{"formula": "tetragonal In4AlP4Sb", "sg": "I-4m2, tetragonal", "case": "selenium replacing phosphorus (next to 4 In), site fraction 1/12", "xc": "r²SCAN+D3(BJ)-ATM+SOC", "remark": "doubtful: it includes the strain energy of another functional's geometry", "substitutional energy [eV]": 0.4}
{"formula": "hexagonal Sr2NiCuP2 (11-20) surface", "sg": "P-6m2, hexagonal", "case": "film thickness 7.9 Å", "xc": "GGA-PBEsol", "WF [eV]": 3.4}
{"formula": "tetragonal ZrNbGa (100) surface", "sg": "P4/nmm, tetragonal", "case": "film thickness 3.8 Å", "xc": "optB88-vdW", "mean density of states in a window of roughly ±0.2 eV centred on E_F [states/eV per atom]": 1.301}
{"formula": "Al2CO", "sg": "I-42d", "case": "(110) surface, 6.2 Å film", "xc": "HSEsol", "calculated direct band gap [eV]": 2.840}
{"formula": "HfVO4", "case": "(001) thin film, thickness ≈ 10 Å, indexed as {110} in the underlying tetragonal cell, Se substituted for the outermost O", "xc": "HSE06", "calculated band gap [eV]": 0.0}
{"formula": "triclinic Sc4Mo4B3C3", "sg": "P-1, triclinic", "xc": "r²SCAN+D3(BJ)", "remark": "doubtful: it includes the strain energy of another functional's geometry", "enthalpy of formation [eV per atom]": -0.4}
{"formula": "triclinic BaCuP2O7", "sg": "P-1, triclinic", "case": "neutral oxygen monovacancy (site 6 of 7), 44-atom supercell", "xc": "HSE06", "remark": "doubtful: two programs disagree under PBEsol", "calculated largest gap near E_F [eV]": 2.533, "calculated HOMO-LUMO gap [eV]": 2.533, "total spin magnetic moment of the cell [μB]": 4}
{"formula": "rhombohedral TiCoAl2 (11-20) surface", "sg": "R-3m, rhombohedral", "case": "film thickness 8.3 Å", "xc": "r²SCAN", "average nearest-neighbor distance [Å]": 2.505, "film thickness t from the outermost nuclear positions [Å]": 7.180, "minimum nearest-neighbour distance [Å]": 2.263}
{"formula": "monoclinic ScO2 (010) surface", "sg": "C2/m, monoclinic", "case": "film thickness 8.4 Å", "xc": "GGA-PBEsol", "E_vac − E_VBM [eV]": 4.6}
{"formula": "RuIrNi2Al4", "sg": "R-3m", "case": "Pt substituting for Ir, 1 in 4", "xc": "r²SCAN", "substitutional energy [eV]": 0.0}
{"formula": "β-TiCu4 (100) surface", "case": "film thickness 4.5 Å", "xc": "r²SCAN+D3(BJ)", "mean density of states in a window of roughly ±0.4 eV centred on E_F [states/eV per atom]": 0.611}
{"formula": "cubic MgPtCu4", "sg": "F-43m, cubic", "case": "neutral copper monovacancy, 24-atom supercell, referenced to the pure elements", "xc": "GGA-PBEsol", "defect formation energy [eV]": 0.9}
{"formula": "Sr2CaAg6", "case": "(10-10) thin film, film thickness ca. 7 Å, Miller–Bravais indices {11-20} in the hexagonal parent, Cd substitution at the outermost Ag positions", "xc": "HSE06", "WF [eV]": 3.4}
{"formula": "hexagonal La6IrSn2", "sg": "P-62m, hexagonal", "xc": "PET-OMat-S (machine-learned potential)", "enthalpy of formation [eV per atom]": -0.6}
{"formula": "rhombohedral CaLa2ZrO6 (10-10) surface", "sg": "R-3, rhombohedral", "case": "film thickness 5.2 Å", "xc": "r²SCAN+D3(BJ)-ATM", "E_vac − E_VBM [eV]": 5.0}
{"formula": "monoclinic InTaO4", "sg": "C2/m, monoclinic", "xc": "RS-DDH", "calculated largest gap near E_F [eV]": 5.980, "calculated HOMO-LUMO gap [eV]": 5.980}
{"formula": "B-Ta2O5", "case": "bismuth replacing tantalum, site fraction 1/8", "xc": "LDA", "calculated largest gap near E_F [eV]": 1.778, "calculated HOMO-LUMO gap [eV]": 1.778, "experiment": "undoped Ta2O5 (phase not stated): band gap = 3.9 eV"}
{"formula": "monoclinic Ca2Ru3O8 (110) surface", "sg": "C2/m, monoclinic", "case": "film thickness 5.0 Å", "xc": "GGA-PBEsol", "mean density of states in a window of roughly ±0.2 eV centred on E_F [states/eV per atom]": 0.582, "electron spin polarization in an energy window around E_F [%]": -32.92, "highest spin magnetic moment among all atomic sites [μB]": 0.570}
{"formula": "HfSnO4", "case": "(001) thin film, ca. 10 Å thick, in the ordered crystal's own setting, outermost O sites occupied by S", "xc": "HSE06", "E_vac − E_VBM [eV]": 7.3}
{"formula": "rhombohedral LiUO3", "sg": "R3c, rhombohedral", "xc": "LDA+U", "calculated band gap [eV]": 3.1}
{"formula": "tetragonal SmZn2Al2 (100) surface", "sg": "I4/mmm, tetragonal", "case": "film thickness 8.3 Å", "xc": "GGA-PBEsol", "remark": "not the ground state", "mean density of states in a window of roughly ±0.2 eV centred on E_F [states/eV per atom]": 2.429, "electron spin polarization in an energy window around E_F [%]": 78.75, "highest spin magnetic moment among all atomic sites [μB]": 5.700}
{"formula": "monoclinic TaIrSi", "sg": "P2_1/m, monoclinic", "case": "bismuth replacing silicon (next to 5 Ir and 4 Ta), site fraction 1/12", "xc": "r²SCAN+SOC", "mean density of states in a window of roughly ±0.4 eV centred on E_F [states/eV per atom]": 0.356}
{"formula": "Cu2SiS3", "sg": "Cmc21", "case": "Sn substituting for Cu, 1 in 12", "xc": "HSE06", "substitutional energy [eV]": 2.8}
{"formula": "monoclinic TaMo3Se8", "sg": "Pm, monoclinic", "case": "two-dimensional crystal, 1L", "xc": "rVV10", "energy of cleavage [J/m2]": 0.5}